Simulation summary

ordered Zr0.25Hf0.75O2 [Cmmm] by MACE-MPA-0 (machine-learned potential) -> energy of formation -3.65 eV per atom
wurtzite InSb [P63mc] by DFT (r2SCAN) -> energy of formation -0.23 eV per atom [measured: InSb (zincblende, F-43m): formation enthalpy -30.5 kJ/mol (300 K)]
AlSc3O6 [R3] by MACE-MPA-0 (machine-learned potential) -> energy of formation -3.51 eV per atom
ordered AlTe0.25Se0.25S0.5 [P3m1] by rVV10 (remark: doubtful: it includes the strain energy of another functional's geometry) -> energy of formation -0.72 eV per atom
Rb2LuAgI6 [Fm-3m] by PET-OMAD-S+D3(BJ) (machine-learned potential) -> energy of formation -1.35 eV per atom
CHfNW [Pmn21] by PET-MAD-S 1.6 (machine-learned potential) -> energy of formation -0.75 eV per atom
C6Fe21Pt2 [Fm-3m] by DFT-PBE -> energy of formation 0.03 eV per atom
ordered In0.5Ga0.5P0.5As0.5 [R3m] by DFT-PBE -> energy of formation -0.30 eV per atom
ordered KTa0.5Nb0.5O3 [Pm] by revTPSS (remark: doubtful: it includes the strain energy of another functional's geometry) -> energy of formation -2.57 eV per atom
TaRuC2 [P4/mmm] by DFT-PBE -> energy of formation 0.14 eV per atom
Br2HNaZn [Pmmm] by DFT-PBEsol -> energy of formation -0.83 eV per atom
NbNiAl2 [I-4m2] by DFT (r2SCAN) -> energy of formation -0.28 eV per atom
Ga2GeTe4 [R-3m] by rev-vdW-DF2 -> energy of formation -0.15 eV per atom
SrNb2C2 [P2/m] by DFT-PBEsol -> energy of formation 0.11 eV per atom
ordered W0.5Mo0.5Co3 [P4/mmm] by PET-OMat-S (machine-learned potential) -> energy of formation -0.03 eV per atom
LaOs3Si2 [P6/mmm] by DFT-PBEsol -> energy of formation -0.42 eV per atom
GaPbPt6 [P4/mmm] by DFT-PBE -> energy of formation -0.26 eV per atom
AlGa2LuS6 [R3] by r2SCAN+rVV10 (remark: doubtful: it includes the strain energy of another functional's geometry) -> energy of formation -1.23 eV per atom
ScAsSe2Te [R3m] by PBE+D3(BJ) -> energy of formation -0.80 eV per atom
AgNaO [R3m] by DFT-PBE -> energy of formation -0.53 eV per atom
NaCrSi3O8 [Pc] by PBE+U -> energy of formation -2.89 eV per atom
O4SiTi [Cmmm] by LAK -> energy of formation -3.06 eV per atom
ordered AlP0.4As0.4Sb0.2 [Imm2] by SevenNet-l3i5+D3(BJ) (machine-learned potential) -> energy of formation -0.40 eV per atom
SnGe2N4 [Imma] by DFT (LDA) (remark: doubtful: it includes the strain energy of another functional's geometry) -> energy of formation -0.21 eV per atom